Relaxed structures from a DFT study of O on N's site at the threading screw (c-type) dislocation in AlN (P63mc)

They can include metastable forms and reference structures, such as a clean host or a free molecule. Learned potentials proposed many of the starting structures, and made any amorphous part.

The defect in the dipole's cell (Al336N335O, net moment 1 μB), relaxed in r2SCAN:
672
Lattice="17.0646 -18.8737 2.4891 20.2065 18.8737 -2.4891 0 0 9.9566" pbc="T T T"
N 26.643 11.687 -1.414
N 17.369 11.683 -1.311
N 15.817 14.355 -1.268
N 20.458 11.693 -1.192
N 23.552 11.696 -1.229
N 18.903 14.405 -1.067
Al 14.228 9.893 -1.02
N 22.004 14.404 -1.03
Al 26.669 9.884 -0.875
Al 15.802 7.224 -0.826
Al 25.114 7.192 -0.762
Al 17.35 9.886 -0.758
Al 15.786 12.551 -0.801
N 20.44 17.106 -0.76
Al 18.902 7.189 -0.652
Al 23.561 9.888 -0.691
Al 25.119 12.58 -0.668
Al 17.35 4.504 -0.567
Al 23.572 4.487 -0.552
Al 22.01 7.186 -0.632
Al 20.455 9.885 -0.649
Al 18.899 12.581 -0.602
Al 22.009 12.583 -0.561
Al 20.456 4.494 -0.485
Al 17.332 15.263 -0.461
Al 20.451 15.274 -0.359
N 34.337 1.8 -0.2
N 4.909 4.509 -0.099
Al 1.793 0.885 0.114
Al 4.893 0.886 0.104
N 7.978 4.619 0.099
Al 14.119 -0.92 0.192
Al 26.533 -0.935 0.202
Al 35.944 0.879 0.177
N 9.332 2.078 0.174
Al 7.938 0.932 0.256
N 31.095 1.767 0.258
N 32.83 4.504 0.251
Al 32.779 0.874 0.366
N 9.598 7.215 0.398
Al 15.77 -3.578 0.487
Al 25.071 -3.597 0.48
Al 6.452 3.6 0.487
N 11.159 9.909 0.538
N 11.066 -4.497 0.603
Al 29.568 -1.496 0.565
N 11.158 4.509 0.586
N 29.763 -4.507 0.671
Al 11.063 1.504 0.67
N 29.709 4.522 0.676
Al 12.667 -3.524 0.823
Al 7.98 6.355 0.807
N 12.71 7.213 0.757
Al 26.596 -6.348 0.871
Al 28.046 -3.777 0.894
Al 9.447 3.776 0.883
N 28.184 7.202 0.872
N 14.258 9.914 0.882
N 12.873 1.965 1.034
Al 31.301 3.575 0.962
N 26.632 9.883 1.025
N 7.978 -4.482 1.062
N 28.142 1.826 1.123
N 26.599 4.516 1.084
N 14.282 4.558 1.091
N 15.817 7.217 1.075
N 25.077 7.198 1.135
N 17.361 9.905 1.14
N 15.805 12.616 1.093
Al 11.133 -6.281 1.182
N 31.335 -1.888 1.166
N 9.559 -1.734 1.23
Al 11.118 6.31 1.164
N 18.902 7.184 1.248
N 23.54 9.899 1.209
N 25.091 12.599 1.234
Al 9.572 -8.986 1.322
Al 29.732 -6.289 1.272
N 17.347 4.475 1.333
Al 29.775 6.298 1.285
N 21.994 7.185 1.269
Al 12.673 9.007 1.316
N 20.451 9.895 1.251
N 18.907 12.607 1.297
N 21.998 12.603 1.339
N 4.9 -4.473 1.357
N 20.444 4.472 1.417
N 23.539 4.476 1.351
N 17.356 15.312 1.43
Al 9.565 -3.616 1.517
N 6.426 -1.772 1.538
N 25.08 1.773 1.512
Al 28.185 3.653 1.521
Al 28.22 8.987 1.465
Al 14.218 11.704 1.485
N 20.45 15.303 1.538
Al 8.017 -6.297 1.556
N 15.772 1.75 1.569
N 21.992 1.767 1.647
Al 12.705 3.685 1.554
Al 14.236 6.348 1.571
Al 26.654 6.309 1.622
Al 15.785 9.011 1.624
Al 31.292 -3.633 1.659
N 3.345 -1.768 1.688
N 34.369 -1.757 1.699
N 18.884 1.768 1.651
Al 25.104 8.986 1.714
Al 26.653 11.654 1.669
Al 29.607 1.026 1.797
Al 17.335 6.298 1.807
Al 23.555 6.29 1.842
Al 18.894 8.988 1.801
Al 22.002 8.986 1.832
Al 17.339 11.69 1.764
Al 23.556 11.683 1.849
Al 15.765 14.395 1.781
Al 6.468 -3.607 1.925
Al 15.774 3.608 1.906
Al 25.108 3.604 1.917
Al 20.447 6.29 1.901
Al 20.449 11.683 1.883
N 17.303 -0.93 1.977
N 20.422 -0.925 1.956
N 23.516 -0.933 1.969
O 29.221 -0.677 2.038
N 1.788 0.924 2.015
N 4.895 0.932 2.01
Al 18.89 14.378 2.011
Al 22.003 14.377 2.047
Al 3.357 -3.6 2.092
N 14.096 -0.974 2.112
N 26.532 -0.937 2.062
N 7.943 0.946 2.121
N 35.939 0.928 2.072
Al 18.887 3.599 2.059
Al 22 3.596 2.062
N 18.872 -3.612 2.244
Al 7.879 -0.881 2.232
Al 10.668 -0.71 2.206
Al 14.141 0.948 2.179
Al 26.596 0.903 2.153
N 18.859 -14.379 2.35
N 21.987 -3.614 2.251
Al 17.321 0.911 2.322
Al 20.439 0.909 2.343
Al 23.547 0.909 2.311
N 32.771 0.939 2.266
Al 20.442 17.069 2.308
N 20.43 -6.296 2.427
N 15.754 -3.617 2.383
N 25.1 -3.618 2.386
Al 32.735 -0.969 2.35
Al 1.793 -0.909 2.402
Al 4.89 -0.909 2.35
Al 35.941 -0.912 2.418
N 10.973 1.007 2.434
N 6.47 3.625 2.393
N 15.734 -14.382 2.456
N 17.31 -11.691 2.527
N 20.422 -11.68 2.49
N 18.872 -8.991 2.52
N 21.98 -8.977 2.547
N 17.319 -6.3 2.487
N 23.547 -6.301 2.516
N 23.522 -11.642 2.605
N 15.766 -9.002 2.638
Al 18.871 -1.781 2.647
N 14.199 -11.678 2.711
N 25.104 -8.985 2.726
N 14.209 -6.336 2.691
N 12.638 -3.678 2.728
N 28.199 -3.614 2.74
Al 15.743 -1.766 2.719
Al 21.975 -1.781 2.65
Al 3.346 1.782 2.692
N 9.552 3.702 2.743
N 8.025 6.332 2.706
N 26.658 -6.298 2.771
Al 25.05 -1.776 2.75
Al 6.431 1.789 2.783
N 31.308 3.7 2.845
Al 17.311 -15.297 2.903
Al 20.417 -15.294 2.87
N 12.645 -8.988 2.894
Al 20.431 -4.477 2.895
Al 34.389 1.757 2.85
Al 18.873 -12.597 3.045
N 11.082 -11.673 3.01
Al 17.33 -4.478 2.958
Al 23.536 -4.48 2.969
Al 28.094 -1.743 2.959
Al 4.904 4.488 2.976
Al 14.204 -15.302 3.092
Al 21.969 -12.583 3.084
Al 20.427 -9.886 3.107
Al 18.882 -7.184 3.065
Al 21.978 -7.174 3.085
N 11.085 -6.298 3.083
Al 9.492 1.856 3.051
N 11.16 6.285 3.064
Al 15.77 -12.599 3.155
Al 17.332 -9.899 3.15
Al 23.517 -9.863 3.218
N 9.535 -8.984 3.221
Al 15.791 -7.203 3.194
N 29.784 -6.235 3.175
Al 14.244 -4.535 3.174
Al 26.624 -4.477 3.244
Al 7.975 4.529 3.229
N 29.74 6.308 3.184
N 12.712 8.98 3.216
Al 14.23 -9.889 3.336
Al 25.079 -7.181 3.262
Al 12.726 -1.955 3.313
Al 32.898 4.541 3.305
Al 12.67 -12.582 3.406
N 9.423 -3.72 3.386
Al 31.396 1.962 3.426
N 28.1 3.72 3.404
N 28.193 8.994 3.365
N 14.269 11.682 3.381
Al 26.637 -9.866 3.468
Al 12.681 -7.198 3.481
N 7.957 -6.325 3.456
N 12.673 3.531 3.452
N 14.251 6.278 3.466
N 26.614 6.325 3.523
Al 9.566 7.201 3.468
N 15.81 8.982 3.522
Al 11.124 -9.889 3.631
Al 28.192 -7.165 3.574
N 31.32 -3.444 3.579
N 29.685 1.315 3.606
N 25.084 8.994 3.614
Al 11.126 9.9 3.616
N 26.636 11.674 3.57
Al 11.102 -4.51 3.669
Al 11.075 4.503 3.683
N 17.35 6.271 3.706
N 23.539 6.275 3.744
N 18.91 8.974 3.7
N 22 8.982 3.733
N 17.376 11.674 3.659
N 23.551 11.699 3.75
N 15.855 14.365 3.665
Al 9.568 -7.204 3.841
Al 29.713 -4.437 3.766
N 6.427 -3.573 3.835
N 10.962 -1.368 3.8
N 15.789 3.565 3.797
N 25.08 3.571 3.825
Al 29.76 4.512 3.752
N 20.448 6.271 3.8
Al 12.664 7.196 3.846
N 20.461 11.689 3.785
Al 28.216 7.202 3.944
N 18.921 14.392 3.912
N 22.013 14.403 3.949
N 3.338 -3.57 3.992
N 26.591 0.861 4.015
N 18.89 3.573 3.957
N 21.989 3.569 3.962
Al 14.227 9.889 3.961
N 7.9 -0.864 4.078
N 14.133 0.869 4.094
Al 28.036 1.995 4.125
Al 14.203 4.492 4.145
Al 26.663 9.877 4.108
Al 7.967 -4.591 4.178
Al 9.286 -2.051 4.209
N 4.876 -0.875 4.25
N 17.316 0.878 4.215
N 20.436 0.879 4.242
N 23.539 0.874 4.211
Al 26.626 4.566 4.2
Al 15.779 7.193 4.151
Al 25.096 7.21 4.22
Al 17.345 9.875 4.216
Al 15.803 12.555 4.156
N 20.476 17.105 4.211
N 1.787 -0.878 4.3
N 32.779 -0.864 4.271
N 35.948 -0.873 4.31
Al 12.476 1.773 4.254
Al 18.891 7.183 4.324
Al 22 7.188 4.347
Al 20.451 9.882 4.328
Al 23.555 9.893 4.288
Al 25.119 12.582 4.31
Al 4.901 -4.501 4.435
Al 17.32 4.493 4.409
Al 23.552 4.493 4.429
Al 18.904 12.571 4.376
Al 22.01 12.583 4.418
N 18.9 -1.81 4.546
Al 20.442 4.492 4.493
Al 17.362 15.254 4.509
N 15.81 -1.823 4.614
N 22.017 -1.81 4.551
N 3.369 1.809 4.593
Al 15.717 1.804 4.589
Al 25.113 1.794 4.624
Al 20.465 15.272 4.614
Al 6.43 -1.806 4.675
N 25.164 -1.808 4.654
Al 31.233 -1.799 4.662
Al 34.375 -1.805 4.724
N 6.51 1.811 4.685
Al 18.874 1.805 4.72
Al 21.998 1.802 4.725
N 17.308 -15.265 4.803
N 20.422 -15.262 4.771
N 20.449 -4.497 4.796
Al 3.344 -1.807 4.771
N 28.384 -1.837 4.808
N 34.418 1.813 4.752
N 18.875 -12.58 4.945
N 17.336 -4.506 4.857
N 23.577 -4.498 4.872
N 9.69 1.86 4.908
N 4.932 4.498 4.879
N 14.192 -15.269 4.987
N 21.985 -12.568 4.986
N 20.437 -9.883 5.008
N 18.887 -7.195 4.966
N 22.001 -7.184 4.986
Al 17.355 -0.882 5.049
Al 20.455 -0.884 5.033
N 15.759 -12.58 5.056
N 17.329 -9.898 5.051
N 23.547 -9.869 5.117
N 15.79 -7.227 5.093
N 14.269 -4.612 5.07
N 26.716 -4.498 5.134
N 12.916 -2.071 5.144
Al 23.577 -0.88 5.054
Al 26.79 -0.92 5.126
Al 1.811 0.885 5.093
Al 4.929 0.883 5.092
N 8.053 4.518 5.119
Al 17.302 -17.095 5.212
N 14.212 -9.878 5.235
N 25.121 -7.191 5.158
Al 14.312 -0.926 5.219
Al 8.123 0.925 5.186
Al 35.98 0.881 5.156
N 32.886 4.59 5.207
N 12.657 -12.538 5.298
Al 18.896 -3.577 5.323
Al 22.003 -3.577 5.327
N 31.499 2.041 5.262
Al 18.87 -14.396 5.427
N 26.673 -9.88 5.366
N 12.651 -7.202 5.383
Al 15.797 -3.594 5.448
Al 32.912 0.916 5.376
N 9.609 7.197 5.366
Al 15.768 -14.398 5.534
N 11.093 -9.883 5.531
N 28.247 -7.189 5.471
Al 20.439 -6.275 5.505
Al 25.116 -3.575 5.473
Al 6.475 3.582 5.481
N 11.157 9.883 5.515
Al 17.331 -11.698 5.605
Al 20.425 -11.686 5.568
Al 18.884 -8.985 5.597
Al 21.979 -8.972 5.627
Al 17.344 -6.285 5.561
Al 23.544 -6.274 5.597
N 11.09 -4.498 5.568
Al 11.188 -1.494 5.648
N 11.178 4.504 5.577
Al 23.514 -11.665 5.691
Al 15.797 -9.001 5.718
N 9.539 -7.196 5.742
N 29.845 -4.48 5.661
Al 29.823 1.27 5.667
N 29.741 4.517 5.659
N 12.706 7.193 5.743
Al 14.237 -11.672 5.786
Al 25.085 -8.978 5.803
Al 14.271 -6.345 5.785
Al 26.65 -6.278 5.838
Al 28.226 -3.5 5.817
Al 9.578 3.533 5.803
Al 8.017 6.297 5.777
N 28.187 7.211 5.844
Al 12.803 -3.767 5.857
N 14.262 9.883 5.86
Al 12.68 -8.991 5.971
N 9.376 -1.955 6.021
N 28.065 1.907 5.962
Al 31.404 3.72 5.998
N 14.271 4.489 6.028
N 15.813 7.189 6.047
N 26.644 9.903 6.007
Al 11.125 -11.675 6.093
Al 11.131 -6.298 6.148
N 7.967 -4.547 6.082
N 26.624 4.531 6.101
N 25.084 7.205 6.119
N 17.373 9.871 6.116
N 15.853 12.532 6.057
N 12.688 1.744 6.192
Al 11.114 6.287 6.154
N 18.908 7.175 6.225
N 22.001 7.181 6.249
N 20.458 9.889 6.23
N 23.546 9.903 6.189
N 25.104 12.61 6.21
Al 9.574 -8.989 6.298
Al 29.741 -6.269 6.255
N 4.902 -4.467 6.335
N 17.349 4.476 6.312
N 23.552 4.467 6.33
Al 29.776 6.308 6.251
Al 12.674 8.988 6.294
N 18.92 12.59 6.278
N 22.008 12.603 6.318
N 20.453 4.469 6.395
Al 28.227 8.997 6.443
N 17.381 15.284 6.417
Al 9.545 -3.675 6.541
N 31.483 -1.818 6.505
N 25.134 1.733 6.528
N 15.821 1.777 6.493
Al 12.683 3.623 6.484
Al 28.211 3.634 6.535
Al 14.232 6.302 6.526
Al 14.235 11.669 6.451
N 20.469 15.301 6.514
Al 8.012 -6.338 6.558
N 34.489 -1.78 6.623
N 6.478 -1.743 6.571
N 18.903 1.769 6.623
N 22.013 1.762 6.628
Al 26.663 6.322 6.613
Al 15.788 8.987 6.597
Al 26.677 11.687 6.647
Al 31.35 -3.677 6.678
N 3.368 -1.764 6.672
Al 25.113 8.997 6.694
Al 17.366 11.646 6.744
Al 17.339 6.294 6.785
Al 23.563 6.286 6.82
Al 18.905 8.974 6.78
Al 22.011 8.984 6.81
Al 23.569 11.688 6.827
Al 15.85 14.263 6.787
Al 6.476 -3.602 6.904
N 20.456 -0.926 6.933
N 23.58 -0.938 6.948
Al 15.782 3.611 6.883
Al 25.128 3.588 6.893
Al 20.454 6.285 6.879
Al 20.463 11.676 6.863
N 26.8 -1.024 7.045
N 17.351 -0.929 6.955
N 1.81 0.926 6.995
N 4.938 0.934 6.988
Al 18.895 3.599 7.033
Al 22.01 3.593 7.042
Al 18.918 14.364 6.988
Al 22.021 14.377 7.025
N 17.313 -17.065 7.113
Al 3.366 -3.598 7.074
N 14.307 -0.938 7.083
Al 26.748 0.904 7.122
N 35.965 0.926 7.062
N 8.147 0.98 7.107
N 18.89 -3.612 7.224
N 22.004 -3.617 7.226
Al 8.113 -0.942 7.175
Al 30.263 -0.608 7.207
Al 11.572 0.729 7.172
Al 14.367 0.889 7.192
N 18.873 -14.378 7.328
Al 4.932 -0.906 7.332
Al 17.36 0.912 7.295
Al 20.458 0.908 7.32
Al 23.577 0.903 7.293
N 32.873 0.914 7.253
Al 20.477 17.063 7.297
N 15.757 -14.371 7.434
N 20.438 -6.299 7.405
N 15.778 -3.619 7.354
N 25.123 -3.634 7.366
N 11.281 -0.988 7.404
Al 1.821 -0.908 7.381
Al 33.032 -0.921 7.361
Al 36.007 -0.916 7.402
N 6.49 3.62 7.377
N 17.32 -11.687 7.506
N 20.433 -11.685 7.469
N 18.878 -8.992 7.498
N 21.989 -8.988 7.526
N 17.329 -6.302 7.463
N 23.553 -6.305 7.496
N 23.544 -11.676 7.587
N 15.774 -8.992 7.618
Al 18.901 -1.781 7.628
Al 22.008 -1.784 7.624
N 14.218 -11.65 7.686
N 25.104 -9.003 7.699
N 14.226 -6.322 7.685
N 26.663 -6.342 7.727
N 12.697 -3.691 7.716
N 28.24 -3.701 7.716
Al 15.817 -1.783 7.74
Al 25.133 -1.781 7.685
N 29.769 1.088 7.693
Al 3.37 1.783 7.667
Al 6.501 1.771 7.719
N 9.606 3.685 7.709
N 8.036 6.339 7.669
Al 20.431 -15.295 7.848
Al 17.325 -15.295 7.882
N 12.649 -8.978 7.872
Al 17.344 -4.483 7.933
Al 20.442 -4.479 7.873
Al 34.416 1.776 7.854
N 31.328 3.665 7.888
Al 18.88 -12.598 8.024
N 11.091 -11.658 7.995
Al 18.888 -7.185 8.043
N 11.09 -6.272 8.049
Al 23.544 -4.481 7.951
Al 12.757 -1.845 8.018
Al 4.914 4.48 7.957
Al 14.222 -15.283 8.052
Al 15.779 -12.59 8.132
Al 21.979 -12.594 8.065
Al 17.337 -9.896 8.13
Al 20.431 -9.89 8.086
Al 21.983 -7.181 8.063
N 11.162 6.304 8.056
Al 23.526 -9.886 8.193
N 9.539 -8.966 8.2
Al 15.802 -7.198 8.181
Al 25.079 -7.202 8.231
N 29.783 -6.307 8.155
Al 14.273 -4.518 8.201
Al 26.631 -4.537 8.181
Al 28.151 -1.961 8.243
Al 8.002 4.54 8.158
N 29.739 6.296 8.151
N 12.713 8.989 8.194
Al 14.238 -9.873 8.316
Al 31.295 1.845 8.258
Al 9.517 1.962 8.297
Al 32.911 4.517 8.317
N 28.195 8.988 8.343
Al 12.699 -12.539 8.389
Al 26.634 -9.887 8.443
N 9.576 -3.518 8.44
N 28.193 3.559 8.436
N 12.823 3.729 8.354
N 14.291 6.333 8.427
N 14.263 11.682 8.353
Al 12.684 -7.186 8.454
N 7.997 -6.267 8.453
N 31.446 -3.772 8.528
N 26.643 6.286 8.508
Al 9.566 7.201 8.452
N 15.819 9 8.498
Al 11.126 -9.876 8.612
Al 28.185 -7.198 8.555
Al 11.145 4.515 8.642
N 25.094 8.986 8.592
Al 11.122 9.889 8.595
Al 11.174 -4.491 8.665
Al 29.754 -4.528 8.738
Al 29.781 4.512 8.74
N 17.362 6.281 8.688
N 23.549 6.269 8.72
N 18.913 8.979 8.682
N 22.004 8.981 8.711
Al 9.585 -7.185 8.832
N 6.459 -3.558 8.795
N 29.904 -1.393 8.752
N 11.281 1.381 8.773
N 15.82 3.579 8.793
N 25.098 3.555 8.787
N 20.456 6.273 8.779
Al 12.68 7.21 8.813
N 18.909 3.574 8.933
N 22.003 3.569 8.94
Al 28.224 7.195 8.929
N 3.359 -3.569 8.972
N 26.712 0.826 9.032
N 14.342 0.872 9.039
Al 8.048 -4.484 9.136
N 8.118 -0.861 9.091
Al 28.371 1.771 9.129
Al 14.282 4.597 9.143
N 4.933 -0.873 9.226
N 32.968 -0.897 9.213
N 17.368 0.878 9.195
N 20.456 0.879 9.219
N 23.565 0.871 9.187
Al 12.96 2.059 9.177
Al 26.673 4.495 9.153
Al 31.559 -2.061 9.274
Al 9.78 -1.765 9.252
N 1.815 -0.879 9.28
N 35.992 -0.884 9.303
Al 4.933 -4.49 9.411
N 18.864 -1.809 9.528
N 21.971 -1.816 9.521
Al 6.536 -1.799 9.591
N 15.728 -1.807 9.642
N 25.04 -1.84 9.574
N 3.342 1.811 9.567
N 6.435 1.828 9.615
Al 15.818 1.811 9.629
Al 25.167 1.792 9.567
N 20.432 -15.262 9.748
Al 3.383 -1.805 9.743
Al 18.906 1.808 9.706
Al 22.019 1.803 9.701
N 17.316 -15.264 9.782
N 17.307 -4.499 9.836
N 20.426 -4.5 9.774
Al 34.454 -1.829 9.76
N 18.874 -12.579 9.924
N 18.872 -7.192 9.945
N 23.536 -4.514 9.851
N 12.545 -1.853 9.876
N 14.201 -15.265 9.956
N 15.759 -12.577 10.033
N 21.987 -12.576 9.965
N 17.32 -9.89 10.03
N 20.43 -9.885 9.987
N 21.984 -7.192 9.963
Al 17.313 -0.879 10.039
Al 20.425 -0.884 10.011
Al 23.513 -0.886 10.021
N 23.536 -9.882 10.091
N 15.763 -7.198 10.078
N 25.085 -7.234 10.131
N 26.593 -4.635 10.076
N 14.188 -4.513 10.092
N 27.895 -2.124 10.061
Al 17.32 -17.091 10.193
N 14.205 -9.877 10.216
N 12.658 -12.556 10.289
N 26.666 -9.886 10.346
Al 18.875 -3.577 10.301
Al 21.977 -3.58 10.306
Al 18.876 -14.395 10.405
N 12.636 -7.193 10.353
Al 15.773 -14.395 10.509
Al 20.425 -11.689 10.546
N 11.091 -9.883 10.51
N 28.223 -7.207 10.459
Al 17.33 -6.277 10.544
Al 20.427 -6.276 10.483
Al 17.328 -11.693 10.583
Al 18.878 -8.983 10.576
Al 21.972 -8.977 10.603
Al 23.526 -6.286 10.571
Al 23.516 -11.672 10.661
Al 15.785 -8.986 10.697
N 9.541 -7.188 10.729
Al 14.236 -11.674 10.769
Al 25.069 -9 10.781
Al 14.229 -6.292 10.757
Al 12.676 -8.982 10.95
Al 11.123 -11.678 11.067
N 17.286 -17.067 12.094
